DFT results

According to optB88-vdW//rev-vdW-DF2, the reaction Si2H6* → SiH3SiH2* + H* on Ru(0001) precovered with 5.9 Cl per nm² (1.02 nm² cell) (remark: the same calculation in rev-vdW-DF2 missed its lab check on clean surfaces' barriers) has an E_a,app (from the gas-phase reactant) of -2.50 eV.

At the RPBE//rev-vdW-DF2 level, Al(N(CH3)2)3* → Al(N(CH3)2)2* + N(CH3)2* on the Al-terminated (100) surface of RuAl with 11.2 F/nm² preadsorbed (slab cell with a surface area of 1.61 nm²) (remark: the barrier may be too high, as the path starts above the reactants' lowest state; the layer rearranges into a higher form than its reference, and a lower one may exist; the search may have missed a lower arrangement of the layer; any barrier to entering the layer is left out) shows an E_a,app (from the gas-phase reactant) of -0.25 eV.

According to rev-vdW-DF2, CH3CH2I* → CH2CH2I* + H* on Ir(111) already carrying 2.9 × 10¹⁴ CH2CHCH2/cm² (slab cell with a surface area of 1.03 nm²) (remark: this method missed its lab check on clean surfaces' barriers; the layer rearranges into a higher form than its reference, and a lower one may exist; any barrier to entering the layer is left out; further bonds break past the saddle) has an E_a,app (from the gas-phase reactant) of -0.48 eV.

At the rev-vdW-DF2 level, MoO2Br2* → MoOBr2* + O* on Mo(110) already carrying 10.7 × 10¹⁴ NH/cm² (slab cell with a surface area of 1.12 nm²) (remark: this method missed its lab check on clean surfaces' barriers; the barrier may be far too high, as the path may not begin at the reactant's lowest pose; the layer rearranges into a higher form than its reference, and a lower one may exist) shows an E_a,app (from the gas-phase reactant) of -1.81 eV and a difference in gas-referenced transition-state energy between the covered and clean surfaces (covered − clean) of 3.27 eV.

According to RPBE//rev-vdW-DF2, the reaction C6H6* → cyclo[CCHCHCHCHCH]* + H* on Mo/Si-terminated tetragonal MoSi2(110) has an E_a,app (from the gas-phase reactant) of 1.52 eV.

According to optB88-vdW//rev-vdW-DF2, TaF5(a) → TaF4(a) + F(a) on Si-terminated TaSi2(10-12) predosed to a coverage of 6.5 I atoms/nm² (slab cell with a surface area of 1.53 nm²) (remark: the same calculation in rev-vdW-DF2 missed its lab check on clean surfaces' barriers; the search may have missed a lower arrangement of the layer) has an E_a,app (from the gas-phase reactant) of 0.86 eV.

At the r2SCAN+rVV10//rev-vdW-DF2 level, the reaction Rh(EtCp)(chd)* → Rh(cyclo[CH2CHCHCHCHCH])(EtCp)* + H* on Rh(211) precovered with 7.9 O per nm² (1.78 nm² cell, chd: 1,3-cyclohexadiene) (remark: the same calculation in rev-vdW-DF2 missed its lab check on clean surfaces' barriers; the layer rearranges into a higher form than its reference, and a lower one may exist; the slab's lower magnetic state isn't used) shows an E_a,app (from the gas-phase reactant) of -0.83 eV and a difference in gas-referenced transition-state energy between the covered and clean surfaces (covered − clean) of 2.85 eV.

According to RPBE//rev-vdW-DF2, the reaction SiH3CH3* → CH3* + SiH3* on Si-terminated tetragonal WSi2(112) precovered with 18.5 W per nm² (1.24 nm² cell) (remark: the layer is metastable; only an estimate, as no saddle converged; further bonds break past the saddle) has an E_a,app (from the gas-phase reactant) of -2.11 eV.